crystal & space group & system & method & result \\
\hline
Ti3TcRu2 & Cmmm & - & DFT (r2SCAN) & volume 14.5 Å³/atom \\
BeGeN$_2$ & #26 & Ga$_\text{Ge}$ center & the study of a defect (r2SCAN, against HSE06's band edges, with one trapped carrier's self-interaction removed) & defect's formation energy in mid-gap, under the growth that favours it 0.34 eV \\
ScHf$_2$N & #156 & (10-15) slab & DFT (r2SCAN) & surface energy 1.70 J/m2 \\
GaAl$_3$Sb$_3$As & #31 & (210) slab & r2SCAN+rVV10 & ionization energy 5.12 eV \\